Computed values

Task: estimate the rev-vdW-DF2 with HSE06 band edges result for carbon substituting for aluminum (C_Al) in rhombohedral LaAlO3 in No. 167 (chemical potentials referenced to the elemental phases) (remark: not checked against measurements).
Answer: midgap formation energy 8.11 eV and q minimizing the formation energy E_f(q) at EF = Eg/2 above the VBM 1 e